DFT (r2SCAN) gives K2Pt(H2O2)(CN)4 (C2/c) an electron effective mass m* of 0.54 m_e.

r2SCAN+rVV10 gives Rb3TeF (Pm-3m) an electron effective mass m* of 0.28 m_e.